Simulation summary

silylated SiO2 (α-cristobalite, (101) face) with 2.4 –OSi(CH₃)₃ and 2.4 residual OH per nm², surface Si atom (bonded to 4 O; 4.3 Å below the surface's top heavy atom; one of 4 alike) by r²SCAN ΔSCF on r²SCAN+rVV10 geometries (remark: its lab check passed, but had no case like this; one of several forms of this termination) -> vacuum-referenced Si 2p3/2 core-level binding energy calibrated against one experimental peak 107.73 eV, Si 2p3/2 CLS relative to the substrate component -0.12 eV, Si 2p3/2 XPS shift due to initial-state effects, measured from the substrate's own peak -0.15 eV, ΔBE_final(Si 2p3/2) vs. substrate peak 0.03 eV
Cl_O in amorphous In-Zn oxide (In:Zn = 2:1) by DD-PBE0 (remark: a learned potential made the glass; not checked against measurements) -> width (standard deviation) of the distribution over sites of V_O filling energies (from half a molecule of Cl2, charge going from +2 to +1, E_F = E_CBM) 0.94 eV
hydroxylated monoclinic ZrO2(-111), with 4.5 bridging OH per nm², reaction O-H* + RuCp2 → O-Ru(C5H5)* + CpH (RuCp2 = bis(cyclopentadienyl)ruthenium), 1.33 nm² cell by r²SCAN+rVV10 (remark: this method missed its lab check on barriers) -> activation barrier from the adsorbed state 2.03 eV, transition-state energy relative to the separated reactants 1.15 eV
GaInO4Zn in P2/m, Se incorporated on the O sublattice (Se_O), row-ordered Ga/Zn, charge state +2, at the O site coordinated by 2 Ga (1.90 Å) and 2 Zn (1.99–2.34 Å) by r²SCAN -> Bader charge of one In atom 3.2 Å from the defect center 1.94 e, Bader charge of one O atom 3.4 Å from the defect center -1.29 e, Bader charge of one O atom 3.5 Å from the defect center -1.29 e, Bader charge of one In atom 4.0 Å from the defect center 1.94 e, Bader charge of one O atom 4.8 Å from the defect center -1.26 e
the reaction Ru(MeCp)2(g) + CH3CH(CH3)OH(g) → Ru(s) + CH3C(CH3)O(g) + 4 CH3CCH(g) by RPBE//rev-vdW-DF2 (remark: this method missed its lab check, putting depositions too far uphill) -> electronic contribution to the reaction energy 6.14 eV, Gibbs free energy of reaction at 200 °C and 1 bar partial pressure of each gas 2.87 eV, Gibbs free energy of reaction at 300 °C and 1 bar partial pressure of each gas 2.27 eV, Gibbs free energy of reaction at 400 °C and 1 bar partial pressure of each gas 1.67 eV
the reaction CCC* → C2* + C* on Si-terminated NbSi2(10-12) by harmonic transition-state theory on rev-vdW-DF2 (remark: this method missed its lab check on barriers; the surface itself rearranges; the saddle has no imaginary mode on a rigid slab; the barrier may be too low, as DFT didn't follow the whole path) -> log₁₀ of the forward rate constant k_f (s⁻¹) at 200 °C -8.3, log₁₀ of the forward rate constant k_f (s⁻¹) at 300 °C -4.6, log₁₀ of the forward rate constant k_f (s⁻¹) at 400 °C -2.0
gas-phase dissociative ionization e⁻ + SiCl(NMe2)3 → Si(NMe2)3⁺ + Cl + 2 e⁻ by B2GP-PLYP-D3(BJ)//ωB97X-D3(BJ) (remark: not checked against measurements) -> thermodynamic threshold (T = 0 K) 9.86 eV
vacant O site with 2 of the surrounding O atoms replaced by 2 N near the SiO2/InGaZnO4 interface (both amorphous, model 2), 1.3 angstroms inside the InGaZnO4 (amorphous) from interface 2 by TASK (remark: one site in one model; a metastable level in HSE06; the glass itself may hold the carrier; the same calculation in HSE06 missed its lab check) -> (+2/+1) charge transition level above the a-InGaZnO4 VBM 0.27 eV, (+1/0) charge transition level above the a-InGaZnO4 VBM 0.70 eV